Calculated properties

RPBE gives Si dangling bond (Ge, O, Si back bonds) near the interface in HfO₂/SiO₂/Si₀.₇₅Ge₀.₂₅(001) strained to match Si (0.6 Å into the Si0.75Ge0.25 from interface 1, the upper (001) face of Si0.75Ge0.25 against SiO2, total charge 0, reaction: Si• + H2O → Si-OH + H) (remark: one path at one site in one model; the released atom ends up bonded, not free; an end point may not be fully relaxed; the products have a lower arrangement; not checked against measurements) a final-state energy relative to the isolated neutral dangling bond and gas-phase H₂O of 0.36 eV.